Computed values

Formula  Case  Method  Remark  Result
surface-bound Ta(CH3)I4 on aluminum-terminated Al3Ta(110)  -  rev-vdW-DF2  this method missed its lab check  formation energy (against Ta(s), CH4(g), HI(g) and H2(g)) -4.29 eV
TiO2 in the rutile structure with Ti partially replaced by Al and Ta (1 and 1, respectively, in 8 formula units)  lowest-energy configuration sampled, (110) thin film at +2% biaxial epitaxial strain, space group P1, axes referred to ideal rutile with a ≤ b, monodomain at 0 K and constant strain  DFT-LDA  the same calculation in r2SCAN+rVV10 missed its lab check; for one orientation of the dopants; the cell is polar, so this may be a frozen ferroelectric's response; undoped rutile TiO2 comes out much too soft  lowest principal static permittivity 161; middle principal static permittivity 220; highest principal static permittivity 279
gas-phase dissociation SiMe3(OCH2CF3)⁺ → SiMe3⁺ + OCH2CF3  -  ωB97M-V//ωB97X-D3(BJ)  not checked against measurements  dissociation energy at 0 K 1.85 eV
amorphous Al2O3 with 7.2 OH per nm²  tricarbonyl(trimethylenemethane)ruthenium adsorbed on a full inhibitor layer of ethanol (bound by EtOH + OH* → C2H5O* + H2O; 5.4 per nm²), 1.11 nm² cell, gas at 10 Pa  transition-state theory on r²SCAN+rVV10  not checked against measurements; one patch of a glass that a learned potential made; the slab has a lower form; with estimated vibrations  log10 of the equilibrium fractional coverage by the intact molecule, ignoring reactions (250 °C) -9.0